Compound; Symmetry; Functional; Result
In₂LiPt; Fm3̄m; GAM; lowest optical-branch frequency at the BZ center (negative for an imaginary mode) 108.8 cm⁻¹
ordered Zr₂Sn₀.₇₅Ge₀.₂₅; I4mm; HSE12s; "average DOS within approximately ±0.4 eV of the Fermi level 0.663 states/eV per atom; mixing enthalpy with respect to P4/nmm Zr₂Ge and P4/nmm Zr₂Sn 15.85 meV per atom"